First-principles data

Q: What does r2SCAN+rVV10 give for a top Zr atom (originally bonded to 6 O) carrying 1 SCH3 (the surface has 1 H on its O atoms) on unmodified (-111) face of monoclinic-phase ZrO2 (1.33 nm² slab cell)?
A: The Bader charge of the Zr atom is 2.65 e, the total Bader charge of the ligands is -0.59 e, the outward displacement of the Zr atom is 0.04 Å, the length of the Zr atom's shortest bond to the surface is 2.10 Å and the number of the Zr atom's remaining bonds to the surface is 6.